Calculated properties

Formula	Space group	Case	Method	Remark	Result
In2SeS	Cm	ultrathin sheet, 2 ML	PET-OMAD-S+D3(BJ) (machine-learned potential)	-	cleaving energy 0.5 J/m²
GeSc2SeTe3(010)	Imm2	5.7 Å thick layer	PBEsol	-	calculated Eg 0.3 eV
TaMoSe2S2	Cm	-	PBE+D3(BJ)	-	V/N 19 A^3/atom
GaAlSb2	P3m1	neutral antisite Al on the Ga sublattice, 36-atom supercell	PBEsol	-	calculated max. energy gap near EF 0.244 eV; calculated occupied-unoccupied gap 0.244 eV
silica (SiO2)	P6_322	neutral O-site vacancy (site 2 of 2), supercell size: 36 atoms, chemical potential limit: O-rich	PBE	doubtful	defect formation energy 5.3 eV
Y2ScAlN4	R-3m	-	PBE	-	enthalpy of formation -1.5 eV per atom
ThTc2Si2	I4/mmm	Sn dopant on a Si site, 1 in every 10, with +1.6% equibiaxial strain parallel to (001) in the ordered crystal's frame	r2SCAN	-	N(E) within ~0.4 eV of EF 0.853 states/eV per atom
Al3PAs2	I-4m2	-	r2SCAN+D3(BJ)	-	calculated max. energy gap near EF 1.804 eV; calculated occupied-unoccupied gap 1.804 eV